DFT results

compound & symmetry & case & theory & surface energy [J/m2] \\
\hline
inverse spinel nickel gallate (001) & Imma, #74 & top layer half a plane of Ga2O4, then Ga & r2SCAN+U & 1.55 \\
MnBaSb2 (001) & I4/mmm, #139 & top layer half a plane of Sb, then Ba & r2SCAN+rVV10 & 0.95 \\
Sc4IrCu2Al & R-3m & (01-12) surface, ending in Cu over Sc & r2SCAN & 1.39 \\
Tl5Pr3 (111) & Cmcm, #63 & top layer Pr, then Pr and 2 Tl & r2SCAN & 0.76 \\
omeiite (OsAs2) & Pnnm & (110) surface, ending in As over As and 2 Os & r2SCAN & 1.67 \\
Ca5Si3 & I4/mcm & (101) surface, ending in half a plane of Ca over Ca and Si & r2SCAN & 0.92 \\
RuSrF6 (01-1) & P-1, #2 & top layer F, then F, F and SrRu & r2SCAN & 0.25 \\
ditungsten trinitride (0001) & P6_3/mmc, #194 & top layer N, then W & r2SCAN+rVV10 & 0.27 \\
Ga2Ca5N4 (001) & Cmce, #64 & top layer half a plane of Ca, then CaN & r2SCAN & 0.99 \\
yttrium scandate (10-11) & P6_3/mmc, #194 & top layer half a plane of Y, then 2 O & r2SCAN & 1.38 \\
CuAsSe (001) & Pbcn, #60 & top layer Cu, then AsSe and Se & r2SCAN & 0.39 \\
La3CuSnS7 & P63 & (10-10) surface, ending in S over S and La & r2SCAN & 0.60 \\
Ba3MgO & Pm-3m & (110) surface, ending in half a plane of Ba over BaMgO & r2SCAN+rVV10 & 0.57 \\
Nb5Ga3 & I4/mcm & (110) surface, ending in half a plane of Ga over 2 Nb & r2SCAN & 2.40 \\
Al2TeS2 (100) & I4_1md, #109 & top layer Al, then S and Al2Te2S2 & r2SCAN+rVV10 & 0.77 \\
Sc4BBi2 (101) & I4/mmm, #139 & top layer half a plane of Sc, then Bi & r2SCAN & 1.20 \\
Ruddlesden–Popper La4Co3O10 & P21/c & (10-1) surface, ending in half a plane of Co over O & r2SCAN & 1.44 \\
cubic dizirconium carbide (110) & - & top layer half a plane of C, then Zr & r2SCAN & 2.50 \\
Y2CoC & Immm & (105) surface, ending in Y over CoC & r2SCAN+rVV10 & 1.33 \\
SrSi2O5 & Cmce & (112) surface, ending in half a plane of O over SiO2 & r2SCAN & 0.63 \\
N2H7VO5P (100) & P2_1, #4 & top layer H, then H and H & r2SCAN+U+rVV10 & 0.26 \\
cubic Laves phase Mg2La (111) & - & top layer half a plane of Mg, then La & r2SCAN & 1.01 \\
lanthanum nickel carbide (100) & Amm2, #38 & top layer half a plane of La, then NiC2 & r2SCAN & 1.55 \\
Co3Ga2Ge & Cmmm & (110) surface, ending in half a plane of Ge over Co & r2SCAN & 1.64 \\